{"compound": "thallium vanadium sulfide", "space_group": "No. 217", "method": "r2SCAN and r2SCAN+rVV10", "wavenumber of the highest-lying longitudinal polar phonon [cm-1]": 486}
{"compound": "wurtzite indium phosphide", "lab value": "InP (F-43m): zone-centre LO phonon = 344 cm⁻¹ (298 K)", "method": "r2SCAN and r2SCAN+rVV10", "wavenumber of the highest-lying longitudinal polar phonon [cm-1]": 343}